First-principles data

ScIrAu$_2$ [P4/mmm], neutral iridium-on-gold antisite defect, supercell of 32 atoms by DFT (LDA) => mean density of states in a window of roughly ±0.4 eV centred on E$_F$ 0.297 states/eV per atom
Ca2Au2AsSb [P3m1], neutral Sb vacancy, 24-atom cell by WC => mean density of states in a window of roughly ±0.4 eV centred on E$_F$ 0.148 states/eV per atom
pyrochlore Y$_2$V$_2$O$_7$, zinc atom occupying a vanadium lattice site, 1 of 8 replaced by DFT-PBEsol => mean density of states in a window of roughly ±0.4 eV centred on E$_F$ 0.359 states/eV per atom, spin polarization near E$_F$ 91.16 %, total spin moment m$_s$ of the cell 5 μ_B, maximum spin magnetic moment on a single atom 0.653 μ_B
Ta$_3$Nb$_2$ [I4/mmm] by DFT-r2SCAN => mean density of states in a window of roughly ±0.4 eV centred on E$_F$ 1.323 states/eV per atom
Ca$_3$PdGa$_3$Ge$_2$ [P31m], neutral palladium-on-germanium antisite defect, supercell of 54 atoms by vdW-DF-cx => mean density of states in a window of roughly ±0.4 eV centred on E$_F$ 0.346 states/eV per atom
Mg14CuAl [P-6m2], neutral Mg vacancy (next to 2 Cu and 10 Mg), 48-atom cell by DFT-PBEsol => mean density of states in a window of roughly ±0.4 eV centred on E$_F$ 0.365 states/eV per atom
NbCoAl [I4mm], Ta substituting for Nb, 1 in 9 by DFT-HSE06 => mean density of states in a window of roughly ±0.4 eV centred on E$_F$ 0.338 states/eV per atom, spin polarization near E$_F$ -5.59 %, total spin moment m$_s$ of the cell 15.2 μ_B, maximum spin magnetic moment on a single atom 1.783 μ_B
YFe$_4$Ni$_8$ [C2/m], neutral iron-on-nickel antisite defect (14-fold site), supercell of 26 atoms by DFT-r2SCAN => mean density of states in a window of roughly ±0.4 eV centred on E$_F$ 0.759 states/eV per atom, spin polarization near E$_F$ -56.57 %, total spin moment m$_s$ of the cell 34.7 μ_B, maximum spin magnetic moment on a single atom 3.083 μ_B
CaRhGe$_3$ [I4mm], zirconium atom occupying a calcium lattice site, 1 of 5 replaced by DFT-r2SCAN => mean density of states in a window of roughly ±0.4 eV centred on E$_F$ 0.305 states/eV per atom
Pt$_2$NiCuAl$_6$ [P3m1], neutral aluminum vacancy defect (next to 3 Ni and 3 Pt), supercell of 30 atoms by DFT-PBEsol => mean density of states in a window of roughly ±0.4 eV centred on E$_F$ 0.264 states/eV per atom
Ag2AlTeSe4 [P1] by DFT (LDA) => mean density of states in a window of roughly ±0.4 eV centred on E$_F$ 0.363 states/eV per atom
La$_3$Ni$_4$Ga$_2$ [C2/m], aluminum atom occupying a gallium lattice site, 1 of 6 replaced by MGGAC => mean density of states in a window of roughly ±0.4 eV centred on E$_F$ 0.769 states/eV per atom